Within Boltzmann equation in r²SCAN, with B's mass set to 30, ErWB4 (Pbam, No. 55) (temperature: 300, mass of: B, mass: 30.0) is found to have an off-diagonal share of the phonon thermal conductivity at room temperature from r2SCAN Boltzmann transport with one atomic species assigned a different mass of 1.08 %, a four-phonon contribution to the total scattering rate of heat-carrying phonons at room temperature with one element's mass modified (BTE, r2SCAN) of 1.5 %, a mean free path Λ50 at which the normalized cumulative κ_lat reaches 0.5 (r²SCAN BTE, one element's mass modified, T = 300 K) of 173.5 nm, a lattice thermal conductivity along the a axis at room temperature from the Boltzmann transport equation in r2SCAN with the atomic mass of one element changed of 22.60 W/(m·K), a κL along b at room temperature (r2SCAN, phonon BTE, modified mass for one element) of 19.54 W/(m·K) and a κL along c at room temperature (r2SCAN BTE, mass of one atomic species changed) of 24.68 W/(m·K).
Within r²SCAN+rVV10, In4Te2S (Pnnm, No. 58) is found to have a shear modulus of 16 GPa and a Young modulus of 40 GPa.